First-principles data

## Ca2YZn4Si4 (Immm)
r2SCAN meta-GGA results
unscreened plasma energy of the conduction electrons: 3.68 eV
unscreened plasma energy (minimum over polarisation directions): 2.26 eV
lowest-energy plasmon: 14.38 eV
αs (opaque sample): 52 %
luminous transmittance of a 10 nm thick film: 29 %
width of the hyperbolic region: 0.00 eV